crystal; symmetry; system; functional; remark; total magnetic moment per cell [μB]; maximum local spin moment [μB]
beta-silylpotassium; Pnma; Ga-on-Si substitution, 1 in every 8 substituted; MS0; -; 1; 0.267
Ti3Si5C8; Pm; B substituting for Si (site 4 of 5), 1 in 10; DFT (PBEsol); -; 0.970; 0.153
zinc blende SiGe; -; Cu-on-Si substitution, 1 in every 27 substituted; TASK; doubtful; 0.250; 0.032
monoclinic gallia; -; Fe-on-Ga substitution (6-fold site), 1 in every 16 substituted; DFT (PBEsol); -; 5; 3.877
strontium tin oxide; Imma; Ce-on-Sr substitution, 25% Ce-doped; DFT (PBEsol); doubtful: the moment doesn't fit the electron count, so bands are partly filled on this k-mesh; 1.039; 0.914
RbTlC₂O₆; R-3; neutral Tl self-interstitial, 30 atoms per supercell; r2SCAN meta-GGA; -; 1; 0.233
SnSSe; P6₃mc; Ga-on-Sn substitution, 1 in every 8 substituted; r²SCAN+rVV10; doubtful: the moment doesn't fit the electron count, so bands are partly filled on this k-mesh; 0.779; 0.191
Sr₄HfCoO₈; Cmmm; neutral vacant O site (next to 1 Hf), 28 atoms per supercell; r2SCAN meta-GGA; -; 8; 3.011